Simulation summary

Y6C2PSe3 (2 0 -1) surface [C2/m], top layer half a plane of Se, then 2 Y | r2SCAN | work function: 4.81 eV